Computed values

Compound; Space group; System; Theory; Remark; Result
4H-carborundum; -; Mg substituting for Si neighboring vanadium substituting for Si, 4H polytype, charge -2, spin 1/2, on the quasi-cubic site of Si and the quasi-cubic site of Si, about C1 symmetry, nucleus: V with 4 C at 1.85 to 2.01 Å, part of the defect and with the most spin; HSE; not checked against measurements; "quadrupole coupling eQVzz/h of ⁵¹V -4.54 MHz; field-gradient asymmetry η 0.47"
alpha-aluminium oxide; R-3c; vanadium substituting for Al, charge 0, spin 1, about C3 symmetry, nucleus: V with 6 O at 1.94 to 2.03 Å, part of the defect and with the most spin; r2SCAN on HSE06 geometries; not checked against measurements; quadrupole coupling eQVzz/h of ⁵¹V -8.58 MHz
monoclinic HfO2; P21/c; vanadium (V, which isn't a vacancy) on Hf's site, charge +2, spin 1/2, about C1 symmetry, nucleus: V with 6 O at 1.73 to 2.25 Å, part of the defect, 2.85 Å from the atom with the most spin; PBEsol on HSE06 geometries; "not checked against measurements; a lower, rearranged state exists"; quadrupole coupling eQVzz/h of ⁵¹V -2.93 MHz
bixbyite indium sesquioxide; Ia-3; vanadium substituting for In, charge +1, spin 1/2, on the In site with 6 O at a mean 2.19 Å, about C2 symmetry, nucleus: V with 6 O at 1.88 to 2.19 Å, part of the defect and with the most spin; HSE; not checked against measurements; "quadrupole coupling eQVzz/h of ⁵¹V -5.30 MHz; field-gradient asymmetry η 0.72"
Si2N2O; Cmc21; vanadium (V, which isn't a vacancy) on Si's site, charge -2, spin 3/2, about C1 symmetry, nucleus: V with 1 O at 1.92 Å and 3 N at 2.04 to 2.05 Å, part of the defect and with the most spin; PBEsol on HSE06 geometries; not checked against measurements; quadrupole coupling eQVzz/h of ⁵¹V 7.17 MHz